DFT results

Within r2SCAN+rVV10, RhMnNi2Se8 in C2/m (at 4 GPa) (remark: not the ground state) is found to have a distance from Rh to its farthest first-shell neighbor of 2.455 Å and a change in cell volume of -6.375 %.
orthorhombic Co2RhNi2Al5 in #38 (+0.5% biaxial strain in the (010) plane) was studied in r2SCAN, where its distance from Rh to its farthest first-shell neighbor equals 2.907 Å and its out-of-plane strain normal to (010) equals -0.297 %.
monoclinic Ru5Rh in #12 (+1.2% biaxial strain in the (001) plane) was studied in r2SCAN, where its distance from Rh to its farthest first-shell neighbor equals 2.734 Å and its out-of-plane strain normal to (001) equals -0.880 %.
Within HSE06, monoclinic RhSnTe in #14 (at 0.5 GPa) is found to have a distance from Rh to its farthest first-shell neighbor of 2.684 Å and a change in cell volume of -0.454 %.